Simulation summary

formula; space group; system; functional; remark; result
cleavage of the Ti-N bond by aqueous F⁻ in the TiF3-NHTi(OH)3 cluster model of an oxidized Ti nitride surface; -; 3 additional explicit H₂O, etchant at 1 mol L⁻¹, path starting with binding of the new group at the metal center; LC-ωPBE-D3(BJ)/SMD//B3LYP-D4; "this method missed its lab check; includes the metal's uptake of water; the metal may hold too few waters; forms with a further bridge, which can be much lower, were left out"; "Gibbs energy of the reactant complex relative to the separated reactants (25 °C) -73.5 kJ/mol; Gibbs energy of the first transition state relative to the separated reactants (Ti-F forms, 25 °C) -37.9 kJ/mol; Gibbs energy of the intermediate relative to the separated reactants (with the bond whole and a new group other than water on the metal, 25 °C) -97.2 kJ/mol; Gibbs energy of the product complex relative to the separated reactants (25 °C) -160.6 kJ/mol"
bare Ru(0001); -; "C atom (bonded to H, 2 C and Co; C-C 1.46 Å, C-Co 2.11 Å) of intact adsorbed CoCp2, coverage 0.99 per nm²"; r²SCAN+rVV10; may be in another magnetic state; "bond length C-H 1.08 Å; height above the adsorbate-free surface's top heavy atom 2.2 Å"
carborundum; F-43m; (100) biaxial tension, equal in-plane strains, zero out-of-plane normal stress; r2SCAN; -; "volume change (at 24% biaxial strain) 26.1 %; volume change (at 26% biaxial strain) 27.7 %; volume change (at 28% biaxial strain) 28.0 %; volume change (at 30% biaxial strain) 28.2 %; volume change (at 32% biaxial strain) 7.5 %"
TiC/Ga0.67Sc0.33N/TiC stack in short circuit ((0001)-oriented wurtzite film, C-terminated (111) electrodes); -; 8 cation planes thick, ordered alloy with zigzag chains of the rarer cation, rock-salt TiC strained to fit the film, single domain, at the interface that the polarization points toward; r²SCAN+rVV10; "not checked against measurements; the electrode is strained by up to 6.3%; an electrode reconstructed; an interface reacted"; "distance from the film's outermost cations to the electrode's first plane 2.04 Å; buckling of the electrode's first plane 0.09 Å; Bader charge of the nearer half of the electrode -3.78 e/nm²; mean Bader charge of the film's outermost N -1.67 e; greatest height of the film's N beyond its outermost cations -0.57 Å"
a-In-Ga-O (cation ratio In:Ga = 1:5); -; "Ga atom (bonded to 4 O; 3.05 Å from the defect) at interstitial H (charge -1; as H on metal; nearest metals Ga at 1.6 Å, Ga at 1.9 Å, Ga at 2.6 Å, Ga at 2.9 Å and Ga at 3.0 Å)"; HSE06 on r²SCAN geometries; "such values missed their lab check; a learned potential made the glass; usually not the lowest form at this charge"; quadrupole coupling C_Q of ⁷¹Ga 17.5 MHz
amorphous oxide with a metal composition of In:Ga:Zn = 2:3:1; -; "Zn atom (bonded to 4 O; 3.07 Å from the defect) at an O vacancy (charge 0; the missing O was bonded to 2 In and 1 Ga; nearest metals Ga at 1.5 Å, In at 1.7 Å, In at 2.5 Å, Ga at 2.8 Å and Zn at 3.1 Å)"; LAK on r²SCAN geometries; "such values missed their lab check; a learned potential made the glass"; quadrupole coupling C_Q of ⁶⁷Zn -21.5 MHz
parallel bilayer of GaSe-type AlSe on ZrS2 in AbC BccB stacking; -; atomic planes listed from the bottom, A/B/C for anions, layers strained to share one in-plane unit cell; HSE06 on r²SCAN+rVV10 geometries; not checked against measurements; "valence band maximum relative to the vacuum above (at 0.28 of the way from Γ to K) -6.348 eV; share of the valence band maximum on layer 1 from the bottom 8 %; share of the valence band maximum on layer 2 from the bottom 92 %; conduction band minimum relative to the vacuum above (at M) -5.018 eV; share of the conduction band minimum on layer 1 from the bottom 100 %; share of the conduction band minimum on layer 2 from the bottom 0.00 %"
rhombohedral barium metatitanate; R3m; point defect Pd_Ba; G₀W₀@r²SCAN + r²SCAN relaxation energies; "less sure for a partly filled d or f shell; a charge may not be stable; the host's gap is unsure; not converged with the cell's size; not checked against measurements"; "transition level above valence band (+2/+1) 0.97 eV; transition level above valence band (+1/0) 1.18 eV"
gaseous Cr(C6H6)(CO)3; -; name: (benzene)tricarbonylchromium; PBE0-D3(BJ)//ωB97X-D3(BJ); "not checked against measurements; the double hybrid and the other functionals disagree"; adiabatic ionization energy 7.04 eV
amorphous oxide with a metal composition of In:Ga:Zn = 1:4:1; -; "O atom (neighbours Zn at 1.88 Å (which has 4 O), Ga at 1.88 Å (4 O), Ga at 1.90 Å (5 O); 2.03 Å from the defect) at an O vacancy (charge +2; the missing O was bonded to 1 In, 2 Ga and 1 Zn; nearest metals Ga at 1.9 Å, Zn at 2.2 Å, In at 2.3 Å, Ga at 2.4 Å and Ga at 3.5 Å), 1 eV broadening, energies calibrated against the measured ZnO peak"; LAK with a full core hole on r²SCAN geometries; "such values missed their lab check; a learned potential made the glass; includes a lasting rearrangement of the glass"; "onset of the O K-edge absorption (where the cross-section reaches 0.25 Mb) 532.24 eV; centroid of the O K-edge absorption (over 528 to 548 eV) 538.64 eV; peak energy of the O K-edge absorption (1st of 3 peaks) 534.3 eV; peak energy of the O K-edge absorption (2nd of 3 peaks) 537.5 eV; peak energy of the O K-edge absorption (3rd of 3 peaks) 541.0 eV"
bare AlN(10-10); -; ordered monolayer of the carboxylic acid C12H22O2 (R-COOH → RCOO* + H*, R = undec-10-enyl, H* on a surface anion); optB88-vdW on rev-vdW-DF2 geometries; "not checked against measurements; a small difference, which magnifies errors"; "reaction energy per added molecule (on going from 2.59 to 3.24 per nm², negative if favourable) -5.9 eV; reaction energy per added molecule (on going from 3.24 to 4.32 per nm², negative if favourable) -3.5 eV"
silicon diffusion in the Cu lattice; -; -; r2SCAN; this method missed its lab check; "energy of the substitutional Si above the most stable state of Si there 0.00 eV; energy of the pair of substitutional Si and a vacancy on Cu sites above the most stable state of Si there 1.04 eV"
carbon; Fd-3m; (Ge_C–v_C) defect complex, charge -1, spin 1/2, about C2h symmetry, nucleus: Ge with 6 C at 2.00 to 2.02 Å, part of the defect, 2.02 Å from the atom with the most spin; r²SCAN on HSE06 geometries; -; "quadrupole coupling eQVzz/h of ⁷³Ge 21.2 MHz; net spin on the atom (in its Voronoi cell) -0.006 electrons"
a-In-Zn-O (cation ratio In:Zn = 1:3); -; O atom (bonded to 1 In and 3 Zn at 1.93 to 2.13 Å), sample 5, generated by quenching, no defect introduced; HSE06 on r²SCAN geometries; "such values missed their lab check; a learned potential made the glass"; quadrupole coupling C_Q of ¹⁷O 1.78 MHz
B at the coincidence interface of Ir(111) with N-terminated wurtzite AlN(000-1); -; one solute atom per 0.77 nm², matched at 4:3 surface cells, rotated by 30°, AlN strained by 1% and 1%; r2SCAN; "this method missed its lab check; an idealized interface, with no sites tried inside the AlN; the fracture surfaces are metastable"; "Rice-Wang change in the work of separation per solute atom (negative if embrittling) (solute on the Ir fracture surface) -0.74 eV; change in the work of separation per area (solute on the Ir fracture surface) -0.15 J/m²"
interstitial F transport along the Σ3 (111)[1-10] symmetric tilt grain boundary of CsCl-prototype NiAl; -; -; RPBE; "not checked against measurements; some host atoms leave their sites in the lowest form"; segregation energy from the same defect in bulk NiAl (negative if bound) -1.50 eV
bilayer of boron phosphide on MoSSe (S-Mo-Se from the bottom) midway between AbA Ba and AbA Cb stacking; -; atomic planes listed from the bottom, A/B/C for anions, layers strained to share one in-plane unit cell; optB86b-vdW; not checked against measurements; electrostatic potential step (vacuum above minus below) 893.4 mV
single O atom inserted into amorphous Ta39Al14N47; -; single periodic cell, highest barrier point of the easiest cell-spanning diffusion path, surrounded by Ta at 2.01 Å, Ta at 2.04 Å, Al at 2.19 Å, static energies without ZPE; PBEsol on rescaled r²SCAN geometries; "not checked against measurements; an unconverged hop may be higher; for H in metallic glasses such barriers are mostly above the measured ones; a learned potential made the glass"; activation energy of permeation (per atom, from triplet O2 gas) -2.50 eV
Q³ α-cristobalite SiO2(101) surface (4.9 SiOH nm⁻²); -; "band of the bend of OH bonded to Si (mixed with the Si-O stretch of OH bonded to Si; motion of the slab's own bonds; one mode per cell) at the reacting site before the step O-H* + Ru(EtCp)(dmpd) → O-Ru(EtCp)* + Hdmpd (dmpd = 2,4-dimethylpentadienyl), cell area 1.6 nm²"; r²SCAN+rVV10; not checked against measurements; infrared intensity (per cell, field normal to the surface) 2.2 km/mol
the transition state of the gas-phase ligand exchange Pt(CH3)3Cp + AlCl3 → Pt(CH3)2CpCl + Al(CH3)Cl2; -; singlet path; ωB97X-D3(BJ); -; "Pt-C distance (breaking bond) 2.86 Å; Pt-C Mayer bond order (breaking bond) 0.22; Al-Cl distance (breaking bond) 2.18 Å; Al-Cl Mayer bond order (breaking bond) 0.88; Pt-Cl distance (forming bond) 2.98 Å; Pt-Cl Mayer bond order (forming bond) 0.21"
disilicon dinitride oxide; Cmc21; (Al_Si–P_Si) defect complex, ground-state configuration in each charge state; r2SCAN; "the pair may not be bound; not checked against measurements"; "relaxation volume (charge -2, Fermi level at the valence band top) 18.1 Å³; relaxation volume (charge -2, Fermi level at the conduction band bottom) -3.1 Å³; slope of the formation energy with tensile biaxial strain in the (001) plane (charge -2, Fermi level at the valence band top) -303 meV/%; slope of the formation energy with tensile strain under uniaxial stress along [100] (charge -2, Fermi level at the valence band top) -89 meV/%"
amorphous In-Zn oxide (In:Zn = 1:5); -; "O atom (bonded to 1 In and 3 Zn; 2.74 Å from the defect) at interstitial H (charge -1; as a hydroxyl; nearest metals Zn at 2.3 Å, Zn at 2.3 Å, Zn at 2.5 Å, Zn at 2.5 Å and In at 2.6 Å)"; r2SCAN; "such values missed their lab check; a learned potential made the glass; it may ionize in a larger cell; metals trap two of the electrons, and in HSE06 such forms are almost never as stable as charge +1; the sign means little, as η is near 1"; "quadrupole coupling C_Q of ¹⁷O -3.00 MHz; field-gradient asymmetry η 0.93"
macedonite (lead(II) titanate); -; point defect Nb_Pb; DD-RSH-CAM; -; emission width at 300 K (electron capture at charge +3) 0.63 eV
O-covered Au(111) at a coverage of 27.5 O atoms/nm², starting from the clean surface; -; 0.87 nm² surface cell; RPBE//r²SCAN+rVV10; "a rebuilt layer, which a real surface needn't reach; r2SCAN+rVV10 missed its lab check on level shifts"; "work function 6.43 eV; change in work function from the unmodified surface 1.43 eV"